compound & symmetry & case & functional & remark & substitutional energy [eV] \\
\hline
YScAlN3 & P3m1 & C substituting for N (next to 3 Sc and 3 Y), 1 in 12 & PBEsol & doubtful: it includes the strain energy of another functional's geometry & 4.28 \\
omega-phase titanium & - & Ta_Ti (11-fold site), substitution level 1/36 & optB86b-vdW & doubtful: it includes the strain energy of another functional's geometry & 0.31 \\
rhombohedral potassium niobate & - & Ca_K, substitution level 1/7 & PBE & doubtful: it includes the strain energy of another functional's geometry & -1.74 \\
InAl3O6 & R3 & Si substituting for Al (site 1 of 3), 1 in 12 & LDA & doubtful: it includes the strain energy of another functional's geometry & 3.14 \\
ordered Ge0.8Si0.2 & R-3m & P_Si, substitution level 1/14 & r2SCAN+rVV10 & doubtful: it includes the strain energy of another functional's geometry & 0.62 \\
ordered Hf0.8Ti0.2C & C2/m & Sc_Hf (site 2 of 2), substitution level 1/12 & MACE-MPA-0 (machine-learned potential) & - & 1.14 \\
Mo2Zr Laves phase & - & Y_Zr, substitution level 1/8 & WC & doubtful: it includes the strain energy of another functional's geometry & 0.78 \\
K2PdCl4 & P4/mmm & Sr substituting for K, 1 in 8 & PBEsol & doubtful: it includes the strain energy of another functional's geometry & -1.65 \\